Computed values

At the r²SCAN+rVV10 level, hexagonal Al3Hf3C5 (P6_3/mmc) shows a magnetic moment of 0.0 μB/atom.
According to r2SCAN, hexagonal Ga3Zn3Mg10 (P-62m) has a magnetic moment of 0.0 μB/atom.
According to r2SCAN, tetragonal Pt2HoSi2 (P4/nmm) (remark: 4f moments left out) has a magnetic moment of 0.0 μB/atom.
According to r2SCAN, orthorhombic Sn4Fe (Cmme) has a magnetic moment of 0.0 μB/atom.
According to HSE06, triclinic NaAuSe2O6 (P-1) has a magnetic moment of 0.0 μB/atom.
According to r²SCAN+rVV10, rhombohedral BiCaO3 (R3) has a magnetic moment of 0.0 μB/atom.
At the r2SCAN level, Sr3W2O9 (C2/c) shows a magnetic moment of 0.0 μB/atom.
At the HSE06 level, triclinic Na12Co4NbO28C4P3 (P1) (remark: the magnetic order is undecided) shows a magnetic moment of 0.0 μB/atom.